uncoated ZrN(100) substrate, ordered monolayer of the thiol C18H38S (R-SH → RS* + ½ H2, R = octadecyl), 3.18 × 10¹⁴ molecules/cm², 1 per cell
functional: r2SCAN+rVV10 on rev-vdW-DF2 geometries
remark: this kind of calculation missed its lab check; such changes were mostly too negative
change in work function on coating: 0.99 eV

MeOH adsorbed on bare diamond(100), with symmetric dimers (2×1), coverage 0.99 per nm², reacted: split into CH3O (on C) and H (on C), 1 O-H bond opened
functional: HSE06-D3//r2SCAN+rVV10
remark: the same calculation in r2SCAN+rVV10 missed its lab check; other products may be lower
reactive adsorption energy from the gas (negative if exothermic): -3.49 eV

the reaction Si3H8* + Cl* → SiH3SiH2SiH2* + HCl* on Si-terminated CoSi2(111) precovered with 9.0 Cl per nm², 1.12 nm² cell
functional: harmonic transition-state theory on optB88-vdW//rev-vdW-DF2
remark: the same calculation in rev-vdW-DF2 missed its lab check on clean surfaces' barriers; the surface itself rearranges; the layer rearranges into a higher form than its reference, and a lower one may exist; the barrier may be too high, as the path starts above the reactants' lowest state; may include a further rebuilding of the surface; a lower path may have been missed; only an estimate, as no saddle converged
log10 of the forward rate constant in s⁻¹ (200 °C, per site at unit coverages): -29.2
log10 of the forward rate constant in s⁻¹ (300 °C, per site at unit coverages): -22.1
log10 of the forward rate constant in s⁻¹ (400 °C, per site at unit coverages): -17.2
log10 of the backward rate constant in s⁻¹ (300 °C, per site at unit coverages): -14.5

amorphous Ga-Zn-O with Ga:Zn = 2:1, Ga atom (with a share of the trapped electrons; neighbours O at 1.87, 1.97 and 1.98 Å; nearest metal Zn at 2.60 Å; 1.54 Å from the defect) at an O vacancy with one H 2.0 Å away (charge -1; as H on metal; the missing O was bonded to 2 Ga and 2 Zn; the metals nearest to the vacant site are Ga at 1.5 Å, Zn at 1.6 Å, Ga at 2.0 Å, Zn at 2.7 Å and Zn at 2.8 Å)
functional: r2SCAN ΔSCF
remark: not checked against measurements; a learned potential made the glass; metals trap two of the electrons; without the cell's charged background, about 0.2 eV higher per unit of positive charge
core-level Ga 2p binding-energy shift (relative to its element's mean in the defect-free film): -0.92 eV

niobium mononitride (space group P-6m2), nickel interstitial
functional: optB86b-vdW on r2SCAN geometries
remark: not checked against measurements
solution energy (against bulk Ni): 5.78 eV

adsorbed Cl atom on the Si-terminated Mo₃Si(110) surface precovered with 11.8 N atoms/nm², lateral cell area: 1.35 nm²
functional: RPBE//rev-vdW-DF2
remark: the same calculation in rev-vdW-DF2 missed its lab check on clean surfaces; the surface itself rearranges; the layer rearranges into a higher form than its reference, and a lower one may exist; the layer has a lower arrangement that the search missed; may include a further rebuilding of the surface
adsorption energy (negative if bound): -3.79 eV
change in adsorption energy from the clean surface (positive if weaker): -0.91 eV

MoCl5 adsorbed on θ-TaN(0001), with a full layer of NH in the places of the next N, coverage 1.12 per nm², intact
functional: vdW-DF2
remark: not checked against measurements; an idealized termination
adsorption energy (negative if bound): -1.69 eV

bare Al(111) surface, ordered monolayer of the alkyne C14H26 (R-C≡CH → RCC* + ½ H2, R = dodecyl), 4.84 × 10¹⁴ molecules/cm², 1 per cell
functional: r2SCAN+rVV10 on rev-vdW-DF2 geometries
remark: not checked against measurements; a thicker slab binds a little more weakly
reaction energy per molecule (from the uncoated surface and the gas, negative if favourable): -1.39 eV

gaseous CoCp(CO)(PH3), name: carbonyl(cyclopentadienyl)(phosphine)cobalt
functional: G0W0@ωB97X-D3(BJ)//ωB97X-D3(BJ)
remark: not checked against measurements
binding energy of occupied level 19 (counted from the highest, with levels of like energy grouped): 27.0 eV
binding energy of occupied level 20 (counted from the highest, with levels of like energy grouped): 33.6 eV

hydroxylated monoclinic HfO₂(-111) slab carrying 2.3 terminal OH groups, 2.3 bridging OH groups and 2.3 H₂O molecules per square nanometer of surface, F atom (bonded to Mo; accepting an H bond from O) of intact adsorbed MoF6, adsorbed at an areal density of 0.76/nm²
functional: r2SCAN on r2SCAN+rVV10 geometries
remark: a bond of the surface opens; less sure, as electrons probably drifted into a level that the hole pulls down
Bader charge of F (with the core hole, counting its charge): 0.04 e
adsorbate's gain of Bader electrons with the core hole (which overstates the charge transfer): 0.40

Pca2₁ HfO₂ with 12.5% Y on cation sites and compensating vacancies on 3.12% of O sites, dopants filling adjacent cation planes perpendicular to the b axis in turn, Hf₂₈Y₄O₆₂ cell at its equilibrium lattice parameters
functional: r2SCAN+rVV10
mean Bader charge of Y: 2.24 e
mean Bader charge of Hf: 2.72 e
mean Bader charge of O: -1.37 e

Ni₂Al₃ (space group P-3m1), vacancy-assisted tantalum migration, substituting for Al, as a complex with a vacant Al site
functional: PBEsol on r2SCAN geometries
remark: not checked against measurements
solute-vacancy binding energy (positive if they attract): 0.33 eV

MoOF₄* → MoF₄* + O* on Mo(110) precovered with 10.7 O/nm², lateral cell area: 1.12 nm²
functional: harmonic transition-state theory on RPBE//rev-vdW-DF2
remark: the layer has a lower arrangement that the search missed; the layer rearranges into a higher form than its reference, and a lower one may exist; may be too fast, as any rise to the separated fragments isn't counted
log10 of the reaction probability per collision from the gas (300 °C, if the layer doesn't block it): -16.4

rutile (titania), nickel-for-titanium substitution, charge 0, atom: O with 1 Ni at 1.89 Å and 2 Ti at 1.93 to 2.00 Å, 1.9 Å from the defect
functional: PBEsol ΔSCF on r2SCAN geometries
remark: such values missed their lab check; metastable, as the same atoms form a lower defect; the ground state's spin is unsure; less sure, as charge may have moved towards the hole
core-level O 1s binding-energy shift (relative to the perfect crystal): 0.07 eV

reaction N2H4* → 2 NH2* on Ru(10-15) precovered with 1.2 dmpd per nm², 1.69 nm² cell, dmpd: 2,4-dimethylpentadienyl
functional: optB88-vdW//rev-vdW-DF2
remark: the same calculation in rev-vdW-DF2 missed its lab check on clean surfaces' barriers; the clean surface's cell may differ in width
energy of the transition state less that on the clean surface, both relative to the gas: 0.39 eV

reaction of the F⁻ anion with ScCl₂(H₂O)–OSc(OH)₂(H₂O) (model compound for Sc₂O₃) that cleaves the Sc–O linkage in water, 1 M etchant, 3 extra explicit solvent waters, competing path to the lowest found, bond from metal to incoming group forms first
functional: r2SCAN-D4/SMD//B3LYP-D4
remark: this method missed its lab check; the metal has fewer neighbors than in many solids, so may react far more easily than its film; the metal may hold too few waters; ωB97M-V's barriers on metals are below measured ones; forms with a further bridge, which can be much lower, were left out
Gibbs energy barrier at 25 °C (largest rise from the reactants or any minimum reached first): 50.7 kJ/mol

alpha-gallium(III) nitride, calcium-for-gallium substitution complexed with a sulfur-for-nitrogen substitution, N↑ − N↓ equivalent to 1 μB at q = +1 and 0 μB at q = 0
functional: hybrid DFT (HSE06)
mass-weighted displacement ΔQ between the charge states (+1/0): 1.89 amu^½ Å
largest displacement of an atom between the charge states (+1/0): 0.12 Å

polar o-Hf₀.₅Zr₀.₅O₂ with 12.5% of the cations replaced by Ce, epitaxial constraint: polar phase (111), biaxial strain 0%, orientation of lowest energy for this phase, 1 SQS, Hf₁₄Zr₁₄Ce₄O₆₄
functional: r2SCAN+rVV10
effective coordination number of O: 3.4
mean bond length of O: 2.154 Å

reaction of SiI₂(CH₃)₂ with HI to form SiI₃CH₃ and CH₄ in the gas phase
functional: PW6B95-D3(BJ)//ωB97X-D3(BJ)
reaction enthalpy at 298 K: -74.7 kJ/mol

hydroxylated β-Ga₂O₃(010) (5.8 terminal OH/nm², 5.8 bridging OH/nm²), Cl atom (in AlCl2; bonded to Al, and to Ga of the surface; accepting an H bond from O) of the adsorbed product of the step O-H* + AlCl3 → O-AlCl2* + HCl, adsorbed at an areal density of 0.73/nm²
functional: r2SCAN ΔSCF on r2SCAN+rVV10 geometries
remark: its lab check passed, but had no case like this; the product may have lower forms
core-level Cl 2p3/2 binding energy (from the vacuum level of the adsorbate-free surface, calibrated to one measured line): 204.01 eV

HCl-covered tetragonal SrTiO₃(001), TiO₂-terminated, at 5.0 HCl per nm², starting from the bare surface, A = 1.21 nm² per surface cell
functional: r2SCAN+rVV10
remark: a rebuilt layer, which a real surface needn't reach
number of broken back bonds in the cell: 6

elementary step SiHCl₃* → SiCl₃* + H* on CoSi(100) (Co/Si termination, Si precoverage 13.7 nm⁻²), lateral cell area: 1.17 nm²
functional: RPBE//rev-vdW-DF2
remark: the reactant is unbound in this method, so this means little
activation barrier from the adsorbed reactant: 1.00 eV

clean Ge(100)-p(2×2) with buckled dimers, band of the symmetric C-H stretch of CH3 bonded to N (the lower in wavenumber of 2 such; one mode per cell) at the reacting site after the step Hf(NEtMe)4 → Hf(NEtMe)3* + NEtMe*, A_cell = 1.3 nm²
functional: r2SCAN+rVV10
remark: not checked against measurements; the product may have lower forms
infrared intensity (per cell, field normal to the surface): 55 km/mol

GeSe₂ (amorphous), one He atom, at the bottleneck of one simulation cell, centered 2.31 Å from the nearest atom of the unperturbed glass, shortest guest–host contact He···Se 2.67 Å
functional: transition-state theory on r2SCAN+rVV10
remark: not checked against measurements; a learned potential made the glass; uncertain by an order of magnitude or more; a real film may be far more permeable
log10 of the permeability in mol/(m s Pa) (that cell's, dilute gas, 25 °C): -20.4
log10 of the permeability in mol/(m s Pa) (that cell's, dilute gas, 200 °C): -17.7
log10 of the permeability in mol/(m s Pa) (that cell's, dilute gas, 400 °C): -16.3